Computed values

formula	system	functional	remark	barrier height measured from the adsorbed state [eV]	ETS − E(separated reactants) [eV]
Si(100)-(2×1):H with one H per dimer atom	reaction RuCpEt(CO)2 → Ru(C5H5)(CO)2* + Et* (opening one of the surface's Si-Si bonds; RuCpEt(CO)2 = dicarbonyl(cyclopentadienyl)(ethyl)ruthenium), 1.18 nm² supercell	r2SCAN+rVV10	this method missed its lab check on barriers	2.15	1.64